lanthanum antimonide LaSb₂ [Cmce, No. 64], (110) surface, thickness t = 9.0 Å by PBE -> mean nearest-neighbour (NN) spacing 3.016 Å, separation of the film's two opposite outermost atomic planes 7.752 Å, shortest interatomic distance 2.873 Å
nickel oxide NiO, film with its surfaces parallel to the (001) planes, ca. 10 Å thick, outermost nickel exchanged for copper by PBEsol -> mean nearest-neighbour (NN) spacing 1.977 Å, distance between the outermost atomic planes 8.630 Å, shortest interatomic distance between a substituted site and the remainder of the film 2.056 Å